First-principles data

At the rev-vdW-DF2 level, TiHfZrTaSe8 [Cm, no. 8] shows a formation enthalpy of -1.15 eV atom⁻¹.
At the HSE06 level, the (110) surface of FeCo4Al5 [P4/mmm] (4.0 Å film) shows a computed E_gap of 0.00 eV.
At the HSE12s level, the (010) In2B2PAs3 surface [Cm, no. 8] (3.7 Å film) shows a computed smallest valence-to-conduction band gap at the same k-point of 1.855 eV.
At the HSE06 level, an iron atom occupying a palladium lattice site in TiPdGe [P-62m, no. 189] (1 in 9) (remark: doubtful: it includes the strain energy of another functional's geometry) shows a substitution energy E_sub of 0.85 eV.
At the MACE-MPA-0 (machine-learned potential) level, the (100) surface of Co2NiCu [I-4m2] (3.5 Å film) shows a surface energy of 2.03 J/m2.
According to LDA, a neutral Ge vacancy (next to 4 Sn) in Sn2SiGe3 [I-4m2] (30-atom cell) has a mean density of states in a window of roughly ±0.4 eV centred on EF of 0.181 states/eV per atom.
At the PBEsol level, the (11-20) surface of WTi2SiC4 [P3m1] (6.5 Å film) shows a computed smallest valence-to-conduction band gap at the same k-point of 0.221 eV.
At the PBEsol level, a selenium atom occupying a sulfur lattice site (site 1 of 3) in La3MnGaS7 [P6_3, no. 173] (1 in 14) (remark: not the ground state) shows a substitution energy E_sub of 0.51 eV.